DFT results

* tetragonal FeGa(101) slab in P4/mmm: r2SCAN meta-GGA (remark: on (101), next to Fe) DFT-r2SCAN transition-state energy for bond cleavage in H₂ 0.00 eV, r2SCAN energy of H₂ fragments coadsorbed on neighboring sites -0.50 eV
* monoclinic AgAlP₂S₆(001) slab in C2: r2SCAN meta-GGA (remark: on (001), next to Al and S) DFT-r2SCAN transition-state energy for bond cleavage in H₂ 1.56 eV
* monoclinic Zr₃AsTe₃(001) slab in P2₁/m: r2SCAN meta-GGA (remark: on (001), next to Zr, at a higher saddle than the lowest, with the bond at 1.31 Å) DFT-r2SCAN transition-state energy for bond cleavage in H₂ 1.38 eV
* monoclinic Fe₅Ni₇(312) slab in C2/m: r2SCAN meta-GGA (remark: on (312), next to Fe, at a higher saddle than the lowest, with the bond at 1.06 Å) DFT-r2SCAN transition-state energy for bond cleavage in H₂ -0.02 eV
* cubic ordered Hf₀.₅Zr₀.₅Mo₂(311) slab in F-43m: r2SCAN meta-GGA (remark: on the first side of (311), next to Mo) DFT-r2SCAN transition-state energy for bond cleavage in H₂ -0.53 eV